{"formula": "one Mo atom dissolved in the fluorosilicate dielectric (SiOF) with 7% F", "case": "charge +1, mean over cells' lowest sites", "xc": "r2SCAN", "remark": "this method missed its lab check; the glass is a bond-switching model", "distance from Mo to its nearest atom [Å]": 2.26}
{"formula": "W", "sg": "Im-3m", "case": "Mo on W's site at the 1/2⟨111⟩ edge dislocation, Burgers vector 1/2⟨111⟩, line along ⟨112⟩, glide plane (110), one defect per 7.7 Å of line", "xc": "PBEsol", "distance from Mo to its nearest atom (at the core) [Å]": 2.45, "Löwdin charge of Mo (at the core) [e]": 0.09, "distance of its best site from the core's centre [Å]": 1.6, "excess Voronoi volume of its best site in the clean core [%]": -2.9}
{"formula": "Mo_i in amorphous Zr2Al2O7", "case": "charge +3, mean over cells' lowest sites", "xc": "r2SCAN", "remark": "this method missed its lab check; a learned potential made the glass", "distance from Mo to its nearest atom [Å]": 2.02}
{"formula": "Rh", "sg": "Fm-3m, cubic", "case": "Rh-site Mo impurity at the edge dislocation (b = 1/2⟨110⟩), Burgers vector 1/2⟨110⟩, line along ⟨112⟩, glide plane (111), one defect per 9.3 Å of line", "xc": "PBEsol", "distance from Mo to its nearest atom (at the core) [Å]": 2.61, "Löwdin charge of Mo (at the core) [e]": 0.27, "distance of its best site from the core's centre [Å]": 4.3, "excess Voronoi volume of its best site in the clean core [%]": 4.8}